Task: estimate the PBE result for Ta2NbCN2 [Imm2] (+2% biaxial strain in the (001) plane, other dimensions held).
Answer: mean NN distance 2.118 angstrom, minimum first-shell distance around C 2.094 angstrom and first-shell C bond distance (max.) 2.234 angstrom

Q: What does LDA give for HfTiS4 [P-3m1] (-1% biaxial strain in the (0001) plane)?
A: The calculated lowest direct bandgap is 0.402 eV.

Q: What does PBE0 give for PbZrO2Se [P4/mmm] (at 6 GPa)?
A: The calculated electronic band gap is 2.1 eV.

Task: estimate the AM05 result for TaRuCN [R3m] (remark: doubtful: the gap is so narrow that the bands may be inverted).
Answer: electron effective mass 0.55 m0

Task: estimate the GW (G0W0 from PBE) result for LuYO3 [P3m1] (remark: doubtful: the result may have an error that comes from the set-up or the analysis).
Answer: calculated lowest direct bandgap 4.431 eV

Task: estimate the PBEsol result for rhombohedral lanthanum aluminate (+2.25% uniaxial strain along [11-20]).
Answer: electron effective mass 0.69 m0

Task: estimate the mBJ result for Sn3HfO8 [P2].
Answer: calculated electronic band gap 3.8 eV

Q: What does r2SCAN give for In3Pb [Cmmm]?
A: The V/N is 28 Å³/atom.